DFT results

Calculations on a chemically disordered alloy of MgSiPAs in I-42d, tetragonal with r²SCAN yield a formation energy of -0.47 eV/atom.
With r²SCAN+U, we obtain for a random alloy of Zn0.5Fe0.5Cr2O4 in Fd-3m a formation energy of -2.21 eV/atom.
With r²SCAN, we obtain for a chemically disordered alloy of Ta2.5Nb2.5Si3 in I4/mcm, tetragonal a formation energy of -0.70 eV/atom.
Calculations on AsBaFZn in P4/nmm, tetragonal with r²SCAN yield a formation energy of -2.12 eV/atom.